Computed values

Compound, Case, Theory, Remark, Electron-impact ionisation rate coefficient for Maxwellian electrons at kT = 2 eV [m³/s], Electron-impact ionisation rate coefficient for Maxwellian electrons at kT = 3 eV [m³/s], Electron-impact ionisation rate coefficient for Maxwellian electrons at kT = 5 eV [m³/s], Electron-impact ionisation rate coefficient for Maxwellian electrons at kT = 10 eV [m³/s]
gaseous B(OMe)2, name: dimethoxoboron, binary-encounter-Bethe (BEB) theory on Hartree-Fock orbitals with an ωB97M-V threshold, not checked against measurements, 3e-16, 1.9e-15, 1.1e-14, 6.1e-14
gaseous CuCp(CNMe), name: (cyclopentadienyl)(methyl isocyanide)copper, binary-encounter-Bethe (BEB) theory on Hartree-Fock orbitals with an ωB97M-V threshold, not checked against measurements; Hartree-Fock's electronic state may differ from DFT's, 1.5e-15, 7.1e-15, 3.2e-14, 1.4e-13
gaseous SiCl3(NiPr2), name: trichloro(diisopropylamino)silane, binary-encounter-Bethe (BEB) theory on Hartree-Fock orbitals with an ωB97M-V threshold, not checked against measurements, 4.5e-16, 4.1e-15, 3.1e-14, 1.8e-13
gaseous SiF3(OtBu), name: (tert-butoxy)trifluorosilane, binary-encounter-Bethe (BEB) theory on Hartree-Fock orbitals with an ωB97M-V threshold, not checked against measurements, 9.2e-17, 1.1e-15, 1.1e-14, 7.6e-14
gaseous CoCl(CO), name: carbonylchlorocobalt, binary-encounter-Bethe (BEB) theory on Hartree-Fock orbitals with an ωB97M-V threshold, not checked against measurements; Hartree-Fock's electronic state may differ from DFT's, 1.6e-16, 1.4e-15, 9.4e-15, 5.2e-14
gaseous CdMe, name: methylcadmium, binary-encounter-Bethe (BEB) theory on Hartree-Fock orbitals with an ωB97M-V threshold, not checked against measurements, 8.2e-16, 4e-15, 1.7e-14, 6.7e-14
gaseous TiEtCl, name: chloro(ethyl)titanium, binary-encounter-Bethe (BEB) theory on Hartree-Fock orbitals with an ωB97M-V threshold, not checked against measurements; its ionization threshold is unsure; Hartree-Fock's electronic state may differ from DFT's, 5.9e-16, 3.7e-15, 2e-14, 9.6e-14
gaseous SnMe3(NC4H8), name: trimethyl(pyrrolidino)tin, binary-encounter-Bethe (BEB) theory on Hartree-Fock orbitals with an ωB97M-V threshold, not checked against measurements, 8.3e-16, 5.6e-15, 3.4e-14, 1.7e-13